Computed values

the gas-phase dissociative ionization e⁻ + HNC → NH⁺ + C + 2 e⁻ (parent molecule: hydrogen isocyanide) was studied in B2GP-PLYP-D3(BJ)//ωB97X-D3(BJ) (remark: this method's mean absolute error is over its lab check's limit; a ground state's spin is unsure), where its thermodynamic energy threshold E_thr at 0 K equals 22.48 eV.

the gas-phase dissociative ionization e⁻ + InH(OMe)2 → InH(OMe)⁺ + OCH3 + 2 e⁻ was studied in r2SCAN-D4//ωB97X-D3(BJ) (remark: not checked against measurements), where its thermodynamic energy threshold E_thr at 0 K equals 9.94 eV.

the gas-phase dissociative ionization e⁻ + Te(SiMe3)Cl → TeCl⁺ + SiMe3 + 2 e⁻ was studied in ωB97M-V//ωB97X-D3(BJ) (remark: not checked against measurements), where its thermodynamic energy threshold E_thr at 0 K equals 11.79 eV.

the gas-phase dissociative ionization e⁻ + MoOCl(NMe2) → MoCl(NMe2)⁺ + O + 2 e⁻ was studied in B2GP-PLYP-D3(BJ)//ωB97X-D3(BJ) (remark: not checked against measurements; a ground state's spin is unsure), where its thermodynamic energy threshold E_thr at 0 K equals 13.61 eV.

the gas-phase dissociative ionization e⁻ + InMe2(GeH3) → InMe(GeH3)⁺ + CH3 + 2 e⁻ was studied in CCSD(T)//ωB97X-D3(BJ) (remark: not checked against measurements), where its thermodynamic energy threshold E_thr at 0 K equals 8.61 eV.

Within ωB97M-V//ωB97X-D3(BJ), the gas-phase EI fragmentation Mn(OAc)₂ + e⁻ → [OAc]⁺ (rearrangement ion) + Mn(OAc) + 2e⁻ (remark: not checked against measurements) is found to have a thermodynamic energy threshold E_thr at 0 K of 12.59 eV.

the gas-phase ion-pair formation e⁻ + GeFCl2 → GeCl2⁺ + F⁻ + e⁻ was studied in CCSD(T)//ωB97X-D3(BJ) (remark: not checked against measurements), where its thermodynamic energy threshold E_thr at 0 K equals 9.99 eV.

Within ωB97M-V//ωB97X-D3(BJ), the gas-phase dissociative electron attachment e⁻ + Fe(CO)4(CNMe) → Fe(CO)3(CNMe)⁻ + CO (CNMe: methyl isocyanide) (remark: not checked against measurements; the double hybrid and the other functionals disagree) is found to have a thermodynamic energy threshold E_thr at 0 K of -0.01 eV.

Within ωB97M-V//ωB97X-D3(BJ), the gas-phase electron-impact dissociative ionization e + ReO₃H → ReO₂H⁺ + O + 2e (remark: not checked against measurements) is found to have a thermodynamic energy threshold E_thr at 0 K of 15.97 eV.

Within PBE0-D3(BJ)//ωB97X-D3(BJ), the gas-phase dissociative ionization e⁻ + Co(SiCl3) → Co⁺ + SiCl3 + 2 e⁻ (remark: not checked against measurements) is found to have a thermodynamic energy threshold E_thr at 0 K of 10.21 eV.

the gas-phase dissociative ionization e⁻ + AlMe3(PMe3) → AlMe2(PMe3) + CH3⁺ + 2 e⁻ was studied in B2GP-PLYP-D3(BJ)//ωB97X-D3(BJ) (remark: not checked against measurements), where its thermodynamic energy threshold E_thr at 0 K equals 13.28 eV.

the gas-phase ion-pair formation e⁻ + GaMe3(C2H4) → GaMe3⁻ + C2H4⁺ + e⁻ was studied in B2GP-PLYP-D3(BJ)//ωB97X-D3(BJ) (remark: not checked against measurements), where its thermodynamic energy threshold E_thr at 0 K equals 10.69 eV.